DFT results

Q: What does GFN1-xTB (tight binding) give for SnSi7 in Cm (+1.6% biaxial strain in the (001) plane, other dimensions held)?
A: The strain energy Es is 6.602 meV/atom and the avg. in-plane stress (+ = tension) is 2.749 GPa.

Q: What does PET-OMat-S (machine-learned potential) give for Zn3Mg4O7 in I4/mmm, #139?
A: The volume is 9.9 Å³ per atom.

Q: What does HISS give for AlEuSr2 in P4mm, #99 (remark: without LO-TO splitting)?
A: The highest optical phonon frequency at Γ is 179 cm⁻¹.

Task: estimate the r2SCAN+D3(BJ) result for C4O6 in P2_1/c, #14 (2 GPa) (remark: without LO-TO splitting).
Answer: highest optical phonon frequency at Γ 1920 cm⁻¹

Q: What does BLYP give for Cu2CaSiS4 in I-42m, #121 ([100] axis strained uniaxially by +0.8%)?
A: The strain energy Es is 0.176 meV/atom and the axial stress under uniaxial loading (tensile positive) is 0.357 GPa.

Q: What does DFT (LDA) give for Cu7Au in Fm-3m, #225?
A: The DOS near EF (about ±0.2 eV) is 0.307 states/eV per atom.

Task: estimate the r2SCAN+SOC result for BiZn3Ca3P2H3 in R3, #146.
Answer: heat of formation -0.69 eV per atom

Q: What does DFT (r2SCAN) give for LaCuZnAl2 in I-4m2?
A: The DOS near EF (about ±0.2 eV) is 0.400 states/eV per atom, the direction-averaged Drude plasma frequency is 5.382 eV, the bare in-plane plasma frequency ωp,ab is 5.214 eV, the Drude plasma energy ħω_p along the c axis is 5.704 eV, the (ρλ)_avg over directions is 13.06 10⁻¹⁶ Ω m² and the (ρλ)_ab is 13.96 10⁻¹⁶ Ω m².